Simulation summary

formula, space group, system, functional, remark, result
"Gd,Si-codoped polar orthorhombic (Pca2_1) Hf₀.₅Zr₀.₅O₂ with Gd on 12.5% and Si on 6.25% of the cation sites and compensating vacancies on 3.12% of the O sites", -, "at zero stress, single quasirandom Hf₁₃Zr₁₃Gd₄Si₂O₆₂ supercell without domain walls, tensor axes: 1 long axis, 3 along P (P = 0 in fluorite)", r²SCAN+rVV10, not checked against measurements; a more distorted form of the stress-free polar phase is lower, elastic tensor component C44 64 GPa; elastic tensor component C55 63 GPa; elastic tensor component C66 94 GPa
surface reaction HCOOH* → HCOO* + H* over Ir(211) in the presence of 1.6 adsorbed acac groups per nm², -, "1.82 nm² cell, acac: acetylacetonate", harmonic transition-state theory on optB88-vdW//rev-vdW-DF2, "the same calculation in rev-vdW-DF2 missed its lab check on clean surfaces' barriers; the layer rearranges into a lower form than its reference; the layer has a lower arrangement that the search missed; counts from the reactant's rearranged layer; the top may be too high, as its layer is in a higher form than the reactant's; the search may have missed a lower arrangement of the layer", "base-10 logarithm of the forward reaction rate constant in s⁻¹ at 200 °C 11.3; base-10 logarithm of the forward reaction rate constant in s⁻¹ at 300 °C 11.6; base-10 logarithm of the forward reaction rate constant in s⁻¹ at 400 °C 11.8; log10(k_rev/s⁻¹) at 300 °C, per site at unit coverages 0.6"
W(110) surface with a 1/2 ML (2×1) oxygen overlayer in threefold sites, -, "Ti atom (in Cl3Ti; bonded to 3 Cl, and to 2 O of the surface) of the adsorbed product of the step TiCl4 → TiCl3* + Cl*, surface concentration Γ = 0.88 nm⁻²", r²SCAN ΔSCF on r²SCAN+rVV10 geometries, not checked against measurements; the product may have lower forms; less sure for a transition metal in a compound, "shift in Ti 2p3/2 core ionisation energy (binding energy plus adsorbate-free surface work function) relative to titanium attached to 4 Cl in TiCl₄ gas -4.31 eV; titanium 2p3/2 chemical shift (initial-state part, relative to titanium bonded to 4 Cl in TiCl₄ vapour, after adding the work function of the surface without adsorbates) -0.57 eV; final-state (FS) term of the Ti 2p3/2 CLS (ref. Ti bound to 4 Cl in TiCl₄ gas, adsorbate-free surface WF added) -3.74 eV"
a free-standing (011) film of 8 cation layers cut from polar orthorhombic (Pca21) Hf0.5Zr0.5O2, -, "polar axis c, Hf and Zr in alternate planes, with 1 × (O replaced by NH) on each face per 37 Å² cell", r²SCAN+rVV10, not checked against measurements; it may have no barrier to the lower form; only metastable, layer-averaged bond length for cation layer 1 (layer 1 at the positive polar face) 2.089 Å; layer-averaged bond length for cation layer 2 (layer 1 at the positive polar face) 2.143 Å; layer-averaged bond length for cation layer 3 (layer 1 at the positive polar face) 2.122 Å; layer-averaged bond length for cation layer 4 (layer 1 at the positive polar face) 2.114 Å; layer-averaged bond length for cation layer 5 (layer 1 at the positive polar face) 2.121 Å; layer-averaged bond length for cation layer 6 (layer 1 at the positive polar face) 2.144 Å
free-standing wurtzite (P6_3mc) GaN(0001) slab with 6 cation layers, -, "2×2 supercell, 1 NH₂⁻ adsorbed on the positive surface and as many H⁺ on the negative surface per 35 Å² cell", r²SCAN+rVV10, "not checked against measurements; without spin, though a triplet is lower in r2SCAN+rVV10; it may have no barrier to the lower form; only metastable", average cation Bader charge in cation layer 1 (counted from the positive polar surface) 1.40 e; average cation Bader charge in cation layer 2 (counted from the positive polar surface) 1.61 e; average cation Bader charge in cation layer 3 (counted from the positive polar surface) 1.63 e; average cation Bader charge in cation layer 4 (counted from the positive polar surface) 1.63 e; average cation Bader charge in cation layer 5 (counted from the positive polar surface) 1.63 e; average cation Bader charge in cation layer 6 (counted from the positive polar surface) 1.65 e
lone Al ad-atom on Zn(0001), -, -, transition-state theory on PBEsol with r²SCAN+rVV10's prefactor, "the same calculation in r2SCAN+rVV10 missed its lab check on barriers; only a scale, as the barrier is under 3 kT", hopping rate per path in the easiest direction at 25 °C 7.3e+11 s⁻¹; hopping rate per path in the easiest direction at 100 °C 9.5e+11 s⁻¹; hopping rate per path in the easiest direction at 250 °C 1.3e+12 s⁻¹; hopping rate per path in the easiest direction at 400 °C 1.5e+12 s⁻¹
amorphous oxide of Ga and Zn in the atomic ratio 1:2, -, "O atom (bonded to 1 Ga and 3 Zn at 1.86 to 2.19 Å), sample 7, generated by quenching, no defect introduced", r²SCAN with semicore states, "such values missed their lab check; a learned potential made the glass; the sign means little, as η is near 1", ¹⁷O quadrupolar coupling constant C_Q 3.16 MHz
amorphous In-Ga-Zn oxide (In:Ga:Zn = 2:1:1), -, "O atom (neighbours Ga at 1.84 Å (which has 4 O), Ga at 1.90 Å (4 O), In at 2.14 Å (5 O); 2.1 Å from the defect) at an O vacancy (charge +2; the missing O was bonded to 1 In, 2 Ga and 1 Zn; nearest metals In at 1.9 Å, Ga at 2.2 Å, Zn at 2.2 Å, Ga at 2.3 Å and Zn at 2.9 Å)", r²SCAN with half a core hole, such values missed their lab check; a learned potential made the glass, "O K-edge absorption onset shift relative to the same atom without the defect -0.43 eV; O K-edge XANES centroid shift (same atom, with defect minus without) -0.10 eV"
Al(dmap)(CH3)2 adsorbed on Al-terminated NiAl(100), -, dmap: 1-dimethylamino-2-propoxide, RPBE//rev-vdW-DF2, "the same calculation in rev-vdW-DF2 missed its lab check; some starts fell apart, so it may be short-lived", "E_ads (negative if bound) -0.56 eV; formation energy (reference states: Al(s), CH₄(g), H₂O(g), NH₃(g), H₂(g)) 5.25 eV"
the reaction (MeCp)* → cyclo[C(CH2)CHCHCHCH]* + H* on Al-terminated D023-ZrAl3(110), -, -, harmonic transition-state theory on RPBE//rev-vdW-DF2, -, "base-10 logarithm of the forward reaction rate constant in s⁻¹ at 200 °C -1.6; base-10 logarithm of the forward reaction rate constant in s⁻¹ at 300 °C 0.8; base-10 logarithm of the forward reaction rate constant in s⁻¹ at 400 °C 2.5; log10(k_rev/s⁻¹) at 300 °C, per site at unit coverages 4.1"
HfO2, Pca21, "Lu on Hf's site, charge +1, spin 1, about C1 symmetry, nucleus: Lu with 7 O at 2.13 to 2.39 Å, part of the defect, 2.35 Å from the atom with the most spin", HSE06, "a lower, rearranged state exists; the electron may be partly the host's own", net unpaired spin inside the atomic Voronoi polyhedron 0.005 electrons; l = 0 projected spin population in the atom's PAW sphere -0.001 electrons; p-orbital spin population in the atom's PAW sphere 0.002 electrons; Nd↑ − Nd↓ in the atom's PAW sphere -0.001 electrons; f component of the site's PAW-sphere spin magnetisation 0.006 electrons
"H₂O₂/NH₃ oxidation of the Ge-Ge bond in Ge(OH)₃-GeH₃, a cluster model of germanium, in water", -, "stepwise oxidation mechanism, with 3 additional explicit waters, etchant as a preformed complex at 1 M", ωB97M-V/SMD//B3LYP-D4, "this method missed its lab check; probably too high, as this functional overestimates saddles with a long O-O bond; ωB97M-V's barriers for Ge and SiGe are far above those from measured etch rates", gas-phase ΔEel part of the activation Gibbs energy at 25 °C 7.2 kJ mol⁻¹; implicit-solvent correction to the activation free energy at 25 °C 26.3 kJ mol⁻¹; ΔZPE term of the free-energy barrier ΔG‡ at 25 °C 10.4 kJ mol⁻¹; thermal enthalpy part of the Gibbs energy barrier at 25 °C -3.1 kJ mol⁻¹; entropy term (-TΔS) of the free energy barrier at 25 °C 64.2 kJ mol⁻¹
α-quartz SiO₂(101̄0) with 7.6 vicinal silanols per nm², -, "etch step (*O)3Si(OH) + HF(g) → (*O)2SiF(OH) + *OH (HF breaking the Si-O back bond, with a neighbouring group of the surface as the proton's relay), simulation box with 1.31 nm² in-plane area", transition-state theory on HSE06-D3(BJ)//r²SCAN+rVV10, r2SCAN+rVV10 missed its lab check on barriers, decadic logarithm of the barrier-crossing frequency per vacant site in s⁻¹ from the gas at 1 Torr and 250 °C -13.8; decadic logarithm of the barrier-crossing frequency per vacant site in s⁻¹ from the gas at 1 Torr and 600 °C -7.5; log₁₀ of the surface reaction rate constant k (s⁻¹) from the adsorbed state at 25 °C -25.6; log₁₀ of the surface reaction rate constant k (s⁻¹) from the adsorbed state at 250 °C -9.5; log₁₀ of the surface reaction rate constant k (s⁻¹) from the adsorbed state at 600 °C -0.9
fluorite calcium fluoride, -, "Y at the Ca position neighboring Na at the Ca position (YCa–NaCa), charge 0, atom: Na with 8 F at 2.37 to 2.52 Å, part of the defect", r²SCAN ΔSCF, "such values missed their lab check, which had only other elements", "Na 1s XPS chemical shift vs. Na on the Ca site (q = -1) 0.50 eV; initial-state term of ΔEB(Na 1s) (reference: Na on the Ca site, defect charge -1) 0.51 eV; final-state contribution to the Na 1s core-level shift relative to Na on the Ca site in charge state -1 -0.01 eV"
amorphous oxide of In and Ga in the atomic ratio 1:5, -, "O atom (bonded to 1 In and 2 Ga; 3.31 Å from the defect) at an O vacancy with two H 3.9 and 4.1 Å away (charge 0; as two H on metals; the missing O was bonded to 3 Ga; the metals nearest to the vacant site are Ga at 2.1 Å, Ga at 2.1 Å, Ga at 2.8 Å, Ga at 2.9 Å and Ga at 2.9 Å)", r2SCAN, not checked against measurements; a learned potential made the glass; includes a lasting rearrangement of the glass; with the core hole its sign may differ, "initial-state O 1s core-level binding energy shift relative to the O average in the defect-free film -0.34 eV; O 1s binding energy shift without final-state effects, relative to the same atom in the absence of the defect -0.38 eV"
"fluorine-modified germanium (100) (starting surface: clean, p(2×2) asymmetric dimers, amount added: 4.7 atoms/nm²)", -, "recoil ejection of F from the surface, topmost F, bonded to 1 surface Ge atom, initial velocity along the outward normal, 1.28 nm² supercell, T = 0 K", PBEsol on r²SCAN geometries, the same calculation in r2SCAN missed its lab check on differences between elements' cohesive energies, energy to remove a neutral F atom to infinity without relaxation 5.07 eV
pristine C54 TiSi₂(001), -, "N atom (in C8H24N4Ta; bonded to 2 C and Ta, and to Ti of the surface; one of 2 alike) of reacted Ta(NMe2)5 (split into C8H24N4Ta (on Si and Ti) and C2H6N (on Ti)), surface concentration Γ = 0.64 nm⁻²", r²SCAN ΔSCF on r²SCAN+rVV10 geometries, "not checked against measurements; the thin slab distorts; the surface is metastable, as it has a lower form; other products may be lower", "core-level N 1s binding-energy shift (relative to N bonded to 2 C and Ta in gaseous Ta(NMe2)5, a mean over 5 such atoms, after adding the adsorbate-free surface's work function) -0.86 eV; initial-state part of the N 1s shift (relative to N bonded to 2 C and Ta in gaseous Ta(NMe2)5, a mean over 5 such atoms, after adding the adsorbate-free surface's work function) 1.04 eV; final-state (screening) part of the N 1s shift (relative to N bonded to 2 C and Ta in gaseous Ta(NMe2)5, a mean over 5 such atoms, after adding the adsorbate-free surface's work function) -1.90 eV"
amorphous oxide with a metal composition of In:Ga:Zn = 3:1:1, -, "O atom (bonded to 3 In and 1 Zn; 3.58 Å from the defect) at an O vacancy (charge 0; the missing O was bonded to 2 In and 2 Zn; nearest metals Zn at 1.6 Å, Zn at 1.8 Å, In at 1.8 Å, In at 2.5 Å and Zn at 3.7 Å)", r2SCAN, such values missed their lab check; a learned potential made the glass, ¹⁷O quadrupolar coupling constant C_Q -1.81 MHz; electric-field-gradient (EFG) asymmetry η 0.60
IrAl, Pm-3m, "Re migration by the vacancy mechanism, on Ir's site, paired with a vacancy of Ir", r2SCAN, this method missed its lab check; the ideal crystal is unstable in this method; may not be converged with the cell's size; an upper bound, activation energy for diffusion with a frozen-in vacancy concentration 6.02 eV
amorphous oxide of In and Zn in the atomic ratio 1:1, -, "O atom (bonded to 2 In and 2 Zn; 3.93 Å from the defect) at interstitial H (charge +1; as a hydroxyl; nearest metals Zn at 2.2 Å, In at 2.6 Å, In at 2.7 Å, In at 2.7 Å and In at 2.9 Å)", r2SCAN, such values missed their lab check; a learned potential made the glass, ¹⁷O quadrupolar coupling constant C_Q 1.95 MHz; electric-field-gradient (EFG) asymmetry η 0.04
gas-phase conversion of SiF₂(OH)₂ to SiF(OH)₃ via protonolysis by H₂O with release of HF, -, -, transition-state theory with Eckart tunneling on PW6B95-D3(BJ)//ωB97X-D3(BJ), the same calculation in ωB97M-V missed its lab check on rates, log10 of the bimolecular rate constant in cm³/(molecule·s) at 100 °C (high-pressure limit) -27.2; log10 of the bimolecular rate constant in cm³/(molecule·s) at 200 °C (high-pressure limit) -24.6; log10 of the bimolecular rate constant in cm³/(molecule·s) at 300 °C (high-pressure limit) -22.8; log10 of the bimolecular rate constant in cm³/(molecule·s) at 400 °C (high-pressure limit) -21.6
[Y(C₂H₄NO₂)(OH)(H₂O)₅]⁺ in aqueous solution, -, "dodecahedral, singlet, ligand bound by 1 amine N and 1 carboxyl O; ligand, in any protonation state: glycinate", ωB97M-V/SMD//B3LYP-D4 with no outer waters, -, HOMO eigenvalue -10.005 eV; ε_LUMO (orbital may be diffuse) 0.421 eV; implicit-solvent free energy of solvation -489.9 kJ mol⁻¹; dipole moment about the center of mass 22.64 D
zinc-blende SiGe, F-43m, "P on Si's site next to a vacancy of Si, an ordered alloy, net spin 2 μB at charge -1 and 1 μB at charge -2", HISS, the same atoms are lower as another defect; the spin is unsure; this method missed its lab check, (2-/-) double acceptor level above the valence band 1.13 eV; (2-/-) double acceptor level below the conduction band 0.22 eV
P-4m2 Si₃Ge with 7.5×10²⁰ Tl atoms/cm³ occupying 2.08% of the Si positions, -, "ordered-alloy crystal, periodically repeated neutral dopant, C2v site next to 2 Si and 2 Ge, fixed undoped r2SCAN cell, no spin–orbit coupling", r2SCAN, "not checked against measurements; another form is close in energy, and other methods may prefer it", distance of the Fermi level below the top of the valence band when as many holes are added to the undoped host's rigid bands 0.285 eV; Fermi-level DOS of the undoped crystal in the rigid-band approximation (RBA) at the same hole density p 4.4e+21 per eV per cm³
amorphous oxide with a metal composition of In:Ga:Zn = 1:4:1, -, "O atom (bonded to 2 Ga and 1 Zn; 2.84 Å from the defect) at an O vacancy (charge 0; the missing O was bonded to 3 Ga; nearest metals Ga at 1.5 Å, Ga at 1.7 Å, Ga at 2.5 Å, Ga at 3.3 Å and Ga at 3.5 Å)", r2SCAN, such values missed their lab check; a learned potential made the glass, ¹⁷O quadrupolar coupling constant C_Q 4.33 MHz; electric-field-gradient (EFG) asymmetry η 0.83
zinc-blende InP, F-43m, "Ru on In's site, in its lowest form at each charge", r2SCAN, -, "relaxation volume ΔV_rel of the +1 charge state, Fermi energy at the valence band edge -15.9 Å3; Ω_rel for q = +1 with EF at the conduction-band minimum -2.2 Å3; dE_f/dε_∥ ((001) biaxial strain, tension positive, charge state +1, EF = E_VBM) 61 meV/%; strain derivative of the defect formation energy under uniaxial tension along [110], charge state +1, Fermi level at the VBM 30 meV/%"
amorphous HfO₂ film on a monolayer of WSe₂, -, "O dangling bond (backed by one Hf) (charge +1; 0.3 Å into the amorphous HfO2 from the interface; nearest its centre are O at 0.0 Å, Se at 1.7 Å and Hf at 2.1 Å) in a stack", PBEsol on HSE06+D3(BJ) geometries, atoms' shifts narrowly missed their lab check; one small model of the interface; includes a wider rearrangement of the stack; atoms move off their sites, defect-induced initial-state ΔEB(Se 3d) for one atom at a distance of 3.9 Å from the defect center 0.27 eV; defect-induced initial-state ΔEB(W 4f) for one atom at a distance of 4.0 Å from the defect center 0.34 eV; defect-induced initial-state ΔEB(Se 3d) for one atom at a distance of 4.0 Å from the defect center 0.26 eV; defect-induced initial-state ΔEB(O 1s) for one atom at a distance of 4.0 Å from the defect center 0.01 eV
clean nickel (111) surface, -, "ordered monolayer of the carboxylic acid C11H5F17O2 (R-COOH → RCOO* + ½ H2, R = 1H,1H,2H,2H-perfluorodecyl), Γ = 3.21 molecules nm⁻², 1/cell", BEEF-vdW on rev-vdW-DF2 geometries, not checked against measurements; uncertain by about 0.2 μB, spin moment change Δms of the FM slab on coating 0.1 μB per molecule
reaction Ru(CH3)Cp(CO)2* → Ru(CH3)Cp(CO)* + CO* on Ru(0001) precovered with 1.9 (Cp) per nm², -, slab area 1.59 × 10⁻¹⁴ cm² per cell, rev-vdW-DF2, -, ruthenium-carbon distance in the activated complex (bond being broken) 2.46 Å; magnitude of the TS imaginary frequency with the slab atoms held fixed 59 cm^-1; net Bader charge on the adsorbate in the activated complex -0.87 e; ZPVE correction to the forward barrier height -0.03 eV
GeS₂ in the amorphous state, -, one CO molecule, rev-vdW-DF2 on r²SCAN+rVV10 geometries, "not checked against measurements; a learned potential made the glass; in some cells the barrier is only a lower bound for its path, or one of the path's saddles is unconfirmed, so the barrier may be too low", "median of ETS − E_gas for permeation over 5 cells (TS: highest point of the easiest path through the glass, gas: free-gas reference state) 0.47 eV; energy barrier for diffusion along the easiest path through the glass (highest point minus lowest-energy site, median of 5 supercells) 0.72 eV"
"isolated (0001)-oriented La₂O₃ film with 6 cation layers, taken from the hexagonal P-3m1 structure", -, "indexed on a 3.9 × 3.9 × 6.1 Å cell, 2×2 cell, bare, doped with 1 Hf for La and 1 N for O per 53 Å² cell, dopants in the second cation layer", PBEsol on r²SCAN+rVV10 geometries, the same calculation in r2SCAN+rVV10 missed its lab check, segregation energy from the film's middle (negative if favorable) -0.309 eV per Hf
aqueous Ge-Sn oxidation by CH3CO3H (GeSn cluster model: Ge(OH)₃-SnH₃), -, "3 additional explicit waters, etchant concentration 1 mol L⁻¹, via a stepwise oxidation mechanism, not the lowest route located", LC-ωPBE-D3(BJ)/SMD//B3LYP-D4, this method missed its lab check, maximum Gibbs energy rise from the reactants or any minimum to a later transition state at 25 °C 133.2 kJ mol⁻¹